Simulation summary

Compound; Case; Theory; Remark; ΔE_rem (minimum over sites found, any ligands supplied by the surface) [eV]
Cl-passivated Ge(111) slab, one Cl per top Ge atom, with 3.2 Cl per square nanometre adsorbed on it; removal of one surface atom as GeCl4(g), in-plane supercell area: 1.25 nm2; HSE06//r2SCAN+rVV10; "not checked against measurements; a rebuilt layer, which a real surface needn't reach; an upper bound"; 0.53